compound, space group, theory, result
Ag3UI2F6, C2/m, r2SCAN+U shifted to the HSE06 gap, refractive index at 589 nm for light polarized at 40° to a 1.86; refractive index at 589 nm for light polarized along b 1.95; principal index of refraction at λ = 589 nm with vibration direction 43° from c 2.00
Cs₂UI₄Br₂, P1̄, r2SCAN+U shifted to the HSE06 gap, refractive index at 589 nm for light polarized at 43° to a 1.90; principal index of refraction at λ = 589 nm with vibration direction 32° from c 1.94; real part of the refractive index at 589 nm with the electric field 40° off the b axis 1.98
Np₂O₂Te, I4/mmm, r2SCAN shifted to the HSE06 gap, "ordinary index n_o at 589 nm (E ⊥ c) 3.17; n (E ∥ c, λ = 589 nm) 3.19"
C26H40O2, P-1, r2SCAN+rVV10 shifted to the HSE06 gap, real part of the refractive index at 589 nm with the electric field 41° off the b axis 1.59; refractive index at 589 nm for light polarized at 45° to a 1.81; principal index of refraction at λ = 589 nm with vibration direction 37° from c 1.86
CsIn₃, I4̄m2, r2SCAN shifted to the HSE06 gap, "ordinary index n_o at 589 nm (E ⊥ c) 3.46; n (E ∥ c, λ = 589 nm) 4.36"
Cs₂Pr₂ThTe₆, C2/m, r2SCAN+rVV10 shifted to the HSE06 gap, refractive index at 589 nm normal to the ab plane 2.55; refractive index at 589 nm for light polarized along b 2.94; n_a(589 nm) 2.94
CsRb₃Cr₂O₈, P3̄m1, r2SCAN shifted to the HSE06 gap, "ordinary index n_o at 589 nm (E ⊥ c) 1.81; n (E ∥ c, λ = 589 nm) 1.83"
ZnFeSnO₄, Imma, r2SCAN+U shifted to the HSE06 gap, "n_a(589 nm) 2.05; refractive index at 589 nm for light polarized along b 2.09; n (E ∥ c, λ = 589 nm) 2.08"
LiSGaF (LiSrGaF₆), -, r2SCAN shifted to the HSE06 gap, "ordinary index n_o at 589 nm (E ⊥ c) 1.42; n (E ∥ c, λ = 589 nm) 1.43"
TlFe(PO₄)₂, C2/m, r2SCAN+U shifted to the HSE06 gap, "refractive index at 589 nm for light polarized along b 1.86; n (λ = 589 nm, E nearly ⊥ ab) 1.93; refractive index at 589 nm for light polarized at 8° to a 2.02"
C₈H₅ClN₂O₆, P1̄, r2SCAN+rVV10 shifted to the HSE06 gap, principal index of refraction at λ = 589 nm with vibration direction 46° from c 1.62; principal index of refraction at λ = 589 nm with vibration direction 53° from c 1.90; refractive index at 589 nm for light polarized at 39° to a 2.00
Ba₂HgO₃, R3̄m, r2SCAN shifted to the HSE06 gap, "ordinary index n_o at 589 nm (E ⊥ c) 1.90; n (E ∥ c, λ = 589 nm) 2.14"